Simulation summary

Calculations on In$_{6}$AlPAs$_{6}$ [Cm, No. 8] with DFT-PBEsol yield a formation enthalpy of -0.23 eV per atom.
Calculations on Rh$_{2}$Pt [R32, No. 155] with vdW-DF yield a formation enthalpy of 0.05 eV per atom.
Calculations on WMoSe$_{3}$Te [P3m1, No. 156] with r²SCAN+rVV10 yield a formation enthalpy of -0.54 eV per atom.
Calculations on Sn$_{2}$HfTiO$_{6}$ [I4mm, No. 107] with RPBE (remark: doubtful: it includes the strain energy of another functional's geometry) yield a formation enthalpy of -2.24 eV per atom.